formula  system  method  remark  result
reaction chd* → cyclo[CH2CHCHCHCHCH]* + H* on Ir(111) precovered with 6.8 Cl per nm²  1.03 nm² cell, chd: 1,3-cyclohexadiene  r2SCAN+rVV10//rev-vdW-DF2  the same calculation in rev-vdW-DF2 missed its lab check on clean surfaces' barriers; the barrier may be too high, as the path starts above the reactants' lowest state; the layer rearranges into a higher form than its reference, and a lower one may exist  Ea from the adsorbed reactant 0.57 eV; change in apparent activation energy relative to the clean surface, both measured from the gas phase 1.51 eV
elementary step CH3CH(CH2)CH3* → CH3C(CH2)CH3* + H* on the Al/Cu-terminated θ-CuAl2(101) surface  -  rev-vdW-DF2  this method missed its lab check  Ea from the adsorbed reactant 1.03 eV
the reaction Ru(cyclo[CH2CHCHCHCHCH])(PhEt)* → Ru(PhEt)* + cyclo[CH2CHCHCHCHCH]* on Ru(10-15)  PhEt: ethylbenzene  optB88-vdW//rev-vdW-DF2  the same calculation in rev-vdW-DF2 missed its lab check; an adsorbate's ring lies on the surface, and has nearly left its metal  Ea from the adsorbed reactant 0.19 eV
reaction MoHCp2* → MoH(Cp)* + (Cp)* on Mo(111)  -  optB88-vdW//rev-vdW-DF2  the same calculation in rev-vdW-DF2 missed its lab check; an adsorbate's ring lies on the surface, and has nearly left its metal  Ea from the adsorbed reactant 0.38 eV
reaction Ni(CH2CHCH2)(Cp)* → Ni(CH2CHCH)(Cp)* + H* on Al/Ni-terminated NiAl(110) precovered with 22.4 Ni per nm²  0.94 nm² cell  optB88-vdW//rev-vdW-DF2  the same calculation in rev-vdW-DF2 missed its lab check on clean surfaces' barriers; the surface itself rearranges; the program warned about an electronic state; an adsorbate's ring lies on the surface, and has nearly left its metal; an adsorbed state may be short-lived; the layer rearranges into a higher form than its reference, and a lower one may exist; only an estimate, as no saddle converged  Ea from the adsorbed reactant 0.69 eV
reaction Zr(C2H5)CpCl2* → Zr(C2H4)CpCl2* + H* on Al-terminated D023-ZrAl3(110)  -  rev-vdW-DF2  this method missed its lab check; a bond is so stretched that an adsorbate may be little more than its pieces; the barrier may be too low, as DFT didn't follow the whole path; the barrier may be far too high, as the path may not begin at the reactant's lowest pose  Ea from the adsorbed reactant 0.96 eV
N2O* → NO* + N* on Rh(111) at an hfac precoverage of 1.3 nm⁻²  1.57 nm² cell, hfac: hexafluoroacetylacetonate  rev-vdW-DF2  this method missed its lab check on clean surfaces' barriers  Ea from the adsorbed reactant 0.18 eV; Ea of the reverse step, with the products adsorbed apart as the reference 2.12 eV; transition-state energy referenced to the vapour-phase reactant -0.31 eV
reaction Co(acac)2* → Co(CH3C(O)CC(CH3)O)(acac)* + H* on Co/Si-terminated CoSi2(110)  acac: acetylacetonate  rev-vdW-DF2  this method missed its lab check  Ea from the adsorbed reactant 1.27 eV; transition-state energy referenced to the vapour-phase reactant -1.81 eV
reaction Ru(CO)4* → Ru(CO)3* + CO* on Ru/Si-terminated CsCl-type RuSi(110) precovered with 5.1 Cl per nm²  0.97 nm² cell  RPBE//rev-vdW-DF2  the layer rearranges into a higher form than its reference, and a lower one may exist; the barrier may be too high, as the path starts above the reactants' lowest state; the saddle has no imaginary mode on a rigid slab  Ea from the adsorbed reactant 0.84 eV
the reaction SiH2Cl2* → SiHCl2* + H* on Co/Si-terminated CoSi(100) precovered with 2.6 acac per nm²  1.56 nm² cell, acac: acetylacetonate  RPBE//rev-vdW-DF2  it may split as it lands; the reactant is unbound in this method, so this means little  Ea from the adsorbed reactant 1.11 eV
the reaction Al(CH3CH(CH2)CH3)3Cl* → Al(CH3CH(CH2)CH3)3* + Cl* on Al/Ru-terminated RuAl(110)  -  rev-vdW-DF2  this method missed its lab check; the barrier may be too low, as DFT didn't follow the whole path  Ea from the adsorbed reactant 0.45 eV
H transfer to the surface, SiHOC(CH3)(CHC(CH3)(O))* → SiOC(CH3)(CHC(CH3)(O))* + H*, on Pt(111)  -  optB88-vdW//rev-vdW-DF2  the same calculation in rev-vdW-DF2 missed its lab check  Ea from the adsorbed reactant 0.50 eV
decomposition of surface-bound CH2OH to surface-bound CH2 and OH on aluminum-terminated Ni2Al3(10-11)  -  RPBE//rev-vdW-DF2  -  Ea from the adsorbed reactant 0.57 eV
Si3H8* → SiH3SiH2* + SiH3* step on Si-terminated NbSi2(10-12) already holding 3.9 N(CH3)2* per nm²  1.53 nm² cell  rev-vdW-DF2  this method missed its lab check on clean surfaces' barriers; an adsorbed state may be short-lived; it may split as it lands; the surface itself rearranges; the layer rearranges into a higher form than its reference, and a lower one may exist; only an estimate, as no saddle converged  Ea from the adsorbed reactant 0.66 eV
the reaction SiHCl3* → SiCl3* + H* on Ni/Si-terminated NiSi(111) precovered with 6.9 Cl per nm²  1.16 nm² cell  r2SCAN+rVV10//rev-vdW-DF2  the same calculation in rev-vdW-DF2 missed its lab check on clean surfaces' barriers; the barrier may be too high, as the path starts above the reactants' lowest state; the layer rearranges into a higher form than its reference, and a lower one may exist  Ea from the adsorbed reactant 1.11 eV; transition-state energy referenced to the vapour-phase reactant 0.71 eV
surface reaction Ni(CH2CHCH2)2* → Ni(CH2CHCH2)(CH2CCH2)* + H* over Si-terminated NiSi2(111) with a preadsorbed H density of 7.8 per nm²  1.15 nm² cell  RPBE//rev-vdW-DF2  the layer rearranges into a higher form than its reference, and a lower one may exist; the barrier may be too low, as DFT didn't follow the whole path  Ea from the adsorbed reactant 1.41 eV; transition-state energy referenced to the vapour-phase reactant 1.45 eV; change in apparent activation energy relative to the clean surface, both measured from the gas phase 1.56 eV